DFT results

CaIrP [P2_13] by r2SCAN meta-GGA => lattice constant a 6.183 Å, density 7.398 g/cm³, mean distance to the nearest neighbour 2.500 Å, shortest distance between two atoms 2.250 Å
Ge3Zr, (001) thin film, about 10 Å thick, with scandium in place of the outermost zirconium by DFT (PBEsol) => mean distance to the nearest neighbour 2.578 Å, height between the outermost atoms 7.800 Å, distance from a replaced site to the nearest atom of the rest of the film 2.753 Å
BaPb2S3 [P-3m1] by DFT (PBEsol) => formation energy -1.08 eV per atom
Ba2GaIn3Mg4 [C222], point defect Ag_In (5-fold site), 1 of 9 replaced by r2SCAN meta-GGA => substitution energy 0.48 eV
thallium cobalt trichloride [P6_3/mmc], point defect Tl_Co^0, 30 atoms per supercell, pure elements as reference by MACE-MPA-0 (machine-learned potential) => formation energy 0.00 eV
Au2ScY2(101) surface [P4/mbm], thickness t = 11.8 Å by r2SCAN meta-GGA => mean distance to the nearest neighbour 2.886 Å, distance between the film's outermost nuclei 10.98 Å, shortest distance between two atoms 2.808 Å
Ag2CdSe2SiTe2 [Fmm2] by SevenNet-0 (machine-learned potential) => shear modulus (Hill average) 9.26 GPa, Young's modulus (Hill average) 25.88 GPa, Poisson's ratio (Hill average) 0.398, longitudinal speed of sound in a polycrystal 3.171 km/s, transverse speed of sound in a polycrystal 1.305 km/s, elastic Debye temperature 142.5 K
AlNb5W4 [P4/mmm] by HSE06 hybrid DFT => density of states within about 0.4 eV of the Fermi level 0.472 states/eV per atom
Ca3Ga2P4 [C2/c] by SCAN+rVV10 => electron effective mass 0.41 electron masses
MgScPt [P31m], In substituting for Mg, 1 in 9 by r2SCAN meta-GGA => lattice constant a 7.116 Å, lattice constant c 3.892 Å, mean distance from the doped site to its 4 nearest neighbours 2.749 Å, change in volume per atom 0.456 %
AlGa3PSb3 [Pmm2], point defect Cd_Al, 1 of 4 replaced by HSE06 hybrid DFT => theoretical widest gap near the Fermi level 0.519 eV, theoretical gap between filled and empty levels 0.000 eV
B2C2Y(101) surface [I4/mcm], thickness t = 6.4 Å by PET-OMAD-S (machine-learned potential) => surface energy 1.86 J/m²
Al3Ga3P5Sb [P3m1], point defect Vac_Ga^0 (site 1 of 3), supercell size: 36 atoms by DFT (PBEsol) => density of states within about 0.4 eV of the Fermi level 0.214 states/eV per atom
V3Rh5 [Amm2] by r2SCAN meta-GGA => volume 13.4 Å³ per atom
Co2Y2Zr [Immm] by PET-OMat-S (machine-learned potential) => bulk modulus 86 GPa
Pb2STe [P1], point defect Se_S (site 2 of 3), 1 of 6 replaced by DFT-LDA (remark: doubtful: it includes the strain energy of another functional's geometry) => substitution energy 0.18 eV